dhcp cobalt (0001) surface, 13.9 Å film by PET-OMat-S (machine-learned potential) -> specific surface energy 2.13 J/m^2; vs lab value: Co (phase not stated): mean surface energy = 2.282 J/m² (high temperature, printed temperature unit doubtful)
rock-salt RbBr (Fm-3m), (110) surface, 19.4 Å film by r2SCAN meta-GGA (remark: doubtful: it includes the strain energy of another functional's geometry) -> specific surface energy 0.23 J/m^2
In2SeS (Pmn21), (100) surface, 8.1 Å film by DFT (PBEsol) -> specific surface energy 0.26 J/m^2
chalcopyrite zinc tin phosphide (110) surface, 7.9 Å film by PBE+D3 (remark: doubtful: it includes the strain energy of another functional's geometry) -> specific surface energy 0.93 J/m^2
orthorhombic strontium zirconate (001) surface (Pnma, no. 62), 11.5 Å film by DFT (PBEsol) -> specific surface energy 1.22 J/m^2
GeSc2Se2Te2 (Imm2), (010) surface, 5.7 Å film by DFT (PBEsol) -> specific surface energy 0.27 J/m^2
PdAs2 (Pa-3), (001) surface, 9.0 Å film by DFT (PBEsol) -> specific surface energy 0.95 J/m^2
BaRu2P2 (I4/mmm), (101) surface, 7.6 Å film by DFT (PBEsol) -> specific surface energy 1.64 J/m^2
gamma-TiCu (100) surface, 7.8 Å film by DFT-LDA -> specific surface energy 2.71 J/m^2
SrCu2Sb2 (P4/nmm), (100) surface, 4.5 Å film by r2SCAN meta-GGA -> specific surface energy 0.59 J/m^2
YScAlN3 (P3m1), (11-20) surface, 4.8 Å film by PET-OMAD-S (machine-learned potential) -> specific surface energy 2.49 J/m^2
CdZnO2 (11-20) surface (P3m1, no. 156), 6.7 Å film by DFT (PBEsol) -> specific surface energy 0.76 J/m^2